crystal & case & functional & remark & result \\
\hline
amorphous In-Ga-Zn-O (In:Ga:Zn = 10:1:1) & O atom (bonded to 2 In and 1 Zn; 1.75 Å from the defect) at interstitial H (charge +1; as a hydroxyl; nearest metals Zn at 2.2 Å, In at 2.5 Å, In at 2.6 Å, In at 2.7 Å and In at 2.9 Å) & LAK on r2SCAN geometries & such values missed their lab check; a learned potential made the glass & ¹⁷O quadrupole coupling constant (C_Q) 4.53 MHz \\
amorphous In-Ga-Zn oxide (In:Ga:Zn = 4:1:1) & O atom (bonded to 2 In and 1 Ga; 2.07 Å from the defect) at an O vacancy (charge +2; the missing O was bonded to 3 In and 1 Ga; nearest metals Ga at 2.1 Å, In at 2.5 Å, In at 2.5 Å, In at 2.6 Å and Zn at 2.8 Å) & LAK on r2SCAN geometries & such values missed their lab check; a learned potential made the glass & ¹⁷O quadrupole coupling constant (C_Q) 3.62 MHz \\
amorphous Ga-Zn-O with Ga:Zn = 1:1 & O atom (of a hydroxyl; neighbours Ga at 1.87 Å (which has 4 O), Ga at 2.06 Å (5 O); H at 0.972 Å; 0.97 Å from the defect) at interstitial H (charge +1; as a hydroxyl; nearest metals Ga at 2.4 Å, Ga at 2.4 Å, Ga at 2.9 Å, Ga at 3.1 Å and Ga at 3.7 Å) & r2SCAN & such values missed their lab check; a learned potential made the glass & ¹⁷O quadrupole coupling constant (C_Q) 7.25 MHz; η (EFG) 0.69 \\
amorphous In-Ga-Zn-O (In:Ga:Zn = 2:1:1) & O atom (bonded to 2 In, 1 Ga and 1 Zn; to 3 In and 1 Zn without the defect; 2.68 Å from the defect) at an O vacancy holding one H (charge -1; as H on metal; the missing O was bonded to 3 In and 1 Zn; nearest metals Zn at 1.8 Å, In at 2.2 Å, In at 2.7 Å, In at 2.8 Å and In at 3.4 Å) & HSE06 on r2SCAN geometries & such values missed their lab check; a learned potential made the glass; it may ionize in a larger cell; metals trap two of the electrons, and in HSE06 such forms are almost never as stable as charge +1; the sign means little, as η is near 1 & ¹⁷O quadrupole coupling constant (C_Q) 2.10 MHz \\
amorphous In-Ga oxide (In:Ga = 1:5) & O atom (bonded to 3 Ga; 2.18 Å from the defect) at an O vacancy holding two H (charge 0; as two H on metals; the missing O was bonded to 3 Ga; nearest metals Ga at 2.0 Å, Ga at 2.0 Å, Ga at 2.5 Å, Ga at 3.2 Å and Ga at 3.6 Å) & LAK on r2SCAN geometries & such values missed their lab check; a learned potential made the glass & ¹⁷O quadrupole coupling constant (C_Q) 7.31 MHz \\
underdense amorphous InGaZnO$_4$ of density 5.53 g/cm³ & O atom (bonded to 2 In and 1 Ga; 3.11 Å from the defect) at interstitial H (charge -1; as a hydroxyl; nearest metals In at 2.5 Å, In at 2.7 Å, Zn at 2.7 Å, In at 2.7 Å and In at 2.9 Å) & HSE06 on r2SCAN geometries & such values missed their lab check; a learned potential made the glass; metals trap two of the electrons, and in HSE06 such forms are almost never as stable as charge +1; includes a lasting rearrangement of the glass & ¹⁷O quadrupole coupling constant (C_Q) 5.50 MHz \\
amorphous In-Ga-O with In:Ga = 1:2 & O atom (bonded to 3 In and 1 Ga at 2.03 to 2.26 Å), sample 2, generated by quenching, no defect introduced & r2SCAN & such values missed their lab check; a learned potential made the glass & ¹⁷O quadrupole coupling constant (C_Q) 2.16 MHz; η (EFG) 0.65 \\
amorphous In-Zn-O with In:Zn = 5:1 & O atom (bonded to 4 In; 3.85 Å from the defect) at interstitial H (charge -1; as a hydroxyl; nearest metals In at 2.6 Å, In at 2.7 Å, In at 2.8 Å, In at 2.9 Å and In at 2.9 Å) & LAK on r2SCAN geometries & such values missed their lab check; a learned potential made the glass; it may ionize in a larger cell; metals trap two of the electrons, and in HSE06 such forms are almost never as stable as charge +1; includes a lasting rearrangement of the glass & ¹⁷O quadrupole coupling constant (C_Q) 2.43 MHz \\
am-Ga$_2$O$_3$ & O atom (bonded to 3 Ga; 3.74 Å from the defect) at an O vacancy (charge +2; the missing O was bonded to 3 Ga; nearest metals Ga at 1.9 Å, Ga at 2.1 Å, Ga at 2.3 Å, Ga at 3.0 Å and Ga at 3.1 Å) & HSE06 on r2SCAN geometries & such values missed their lab check; a learned potential made the glass; includes a lasting rearrangement of the glass & ¹⁷O quadrupole coupling constant (C_Q) 5.46 MHz \\
amorphous In-Ga-Zn-O (In:Ga:Zn = 3:1:1) & O atom (bonded to 2 In and 1 Ga; 2.47 Å from the defect) at interstitial H (charge +1; as a hydroxyl; nearest metals Ga at 2.6 Å, In at 2.6 Å, In at 2.6 Å, In at 3.0 Å and Zn at 3.2 Å) & r2SCAN & such values missed their lab check; a learned potential made the glass & ¹⁷O quadrupole coupling constant (C_Q) 4.30 MHz; η (EFG) 0.36 \\
amorphous In-Ga-Zn-O (In:Ga:Zn = 1:1:2) & O atom (bonded to 2 Ga and 1 Zn at 1.82 to 1.95 Å), sample 1, generated by quenching, no defect introduced & LAK on r2SCAN geometries & such values missed their lab check; a learned potential made the glass & ¹⁷O quadrupole coupling constant (C_Q) 4.49 MHz \\
am-In$_2$O$_3$ & O atom (bonded to 4 In; 2.65 Å from the defect) at an O vacancy holding one H (charge +1; as H on metal; the missing O was bonded to 4 In; nearest metals In at 2.0 Å, In at 2.1 Å, In at 2.4 Å, In at 2.4 Å and In at 3.7 Å) & HSE06 on r2SCAN geometries & such values missed their lab check; a learned potential made the glass & ¹⁷O quadrupole coupling constant (C_Q) 1.34 MHz \\
amorphous In-Ga-Zn-O (In:Ga:Zn = 3:2:1) & O atom (bonded to 2 Ga and 1 Zn; 2.77 Å from the defect) at interstitial H (charge -1; as H on metal; nearest metals In at 1.7 Å, Zn at 2.8 Å, In at 3.1 Å, Ga at 3.2 Å and Ga at 3.2 Å) & r2SCAN & such values missed their lab check; a learned potential made the glass; usually not the lowest form at this charge & ¹⁷O quadrupole coupling constant (C_Q) 4.20 MHz; η (EFG) 0.21 \\
amorphous In-Ga-Zn-O (In:Ga:Zn = 2:1:2) & O atom (bonded to 2 In and 2 Zn at 1.95 to 2.51 Å), sample 3, generated by quenching, no defect introduced & r2SCAN with semicore states & such values missed their lab check; a learned potential made the glass & ¹⁷O quadrupole coupling constant (C_Q) -3.79 MHz \\
amorphous In-Ga-Zn-O (In:Ga:Zn = 4:2:3) & O atom (bonded to 3 In and 1 Zn; 3.38 Å from the defect) at an O vacancy holding two H (charge +2; as one H on metal and a hydroxyl; the missing O was bonded to 1 In, 1 Ga and 2 Zn; nearest metals Ga at 1.8 Å, Zn at 2.1 Å, In at 2.5 Å, Zn at 2.9 Å and Zn at 3.5 Å) & r2SCAN & such values missed their lab check; a learned potential made the glass & ¹⁷O quadrupole coupling constant (C_Q) 2.47 MHz; η (EFG) 0.66 \\
amorphous In-Ga-Zn-O (In:Ga:Zn = 1:3:2) & O atom (bonded to 2 Ga and 1 Zn; 3.51 Å from the defect) at interstitial H (charge -1; as a hydroxyl; nearest metals Ga at 2.3 Å, Zn at 2.5 Å, Ga at 2.8 Å, Zn at 2.8 Å and Ga at 2.9 Å) & HSE06 on r2SCAN geometries & such values missed their lab check; a learned potential made the glass; metals trap two of the electrons, and in HSE06 such forms are almost never as stable as charge +1 & ¹⁷O quadrupole coupling constant (C_Q) 5.82 MHz \\